Crystal, Space group, Case, Method, Remark, Result
CuBS2, I-42d, under biaxial strain of +0.75% in the (100) plane, r²SCAN, -, static dielectric constant 9
PdCdAu2, F222, -, r2SCAN+SOC, -, calculated bandgap 0.0 eV
MgCN2, R-3m, -1% uniaxial strain along [11-20], GGA-PBEsol, without LO-TO splitting, highest optical phonon frequency at Γ 2149 1/cm
RbMgAuSe2, P2/c, -, TASK, -, average electron effective mass 0.44 m₀